Simulation summary

- magnesium acetylide (MgC$_{2}$) (#136), substitutional Cu impurity at the Mg site, sublattice concentration 1/16: DFT-PBEsol cell spin magnetic moment 1 Bohr magnetons, max. atomic spin moment m$_{s}$ 0.454 Bohr magnetons
- tantalum tetrachloride (TaCl$_{4}$) (#12), neutral Cl vacancy defect (site 1 of 3), 40 atoms per supercell: DFT-PBEsol cell spin magnetic moment 1 Bohr magnetons, max. atomic spin moment m$_{s}$ 0.464 Bohr magnetons
- ordered HgS$_{0.5}$Te$_{0.5}$ (#122), substitutional I impurity at the S site, sublattice concentration 1/8: MS1 calculated electronic gap between occupied and empty levels 0.000 eV
- InNiY (#157), substitutional Hf impurity at the Y site, sublattice concentration 1/9: DFT-r2SCAN lattice parameter along the a axis 7.431 Å, lattice parameter c 3.706 Å, ⟨d⟩ from the doped site to its 11 NNs 2.991 Å, ΔV$_{atom}$/V$_{atom}$ -1.649 %
- La5Ga2 (Ibam), (110) surface, 14.0 Å film: r2SCAN+SOC (remark: doubtful: it includes the strain energy of another functional's geometry) E$_{surf}$ 0.81 J m⁻²
- cubic Sc2O3 (Ia-3), Lu substituting for Sc (site 1 of 2), 1 in 16: DFT-PBEsol energy of substitution 0.25 eV
- RbCl (R3m), S substituting for Cl (site 2 of 2), 12.5% S: DFT-r2SCAN cell spin magnetic moment 1 Bohr magnetons
- SSe$_{3}$SnZr (#6), isolated sheet, 2 ML: r2SCAN+D3(BJ) directional harmonic mean hole mass ⟨1/m$_{h}$*⟩⁻¹ 0.306 m₀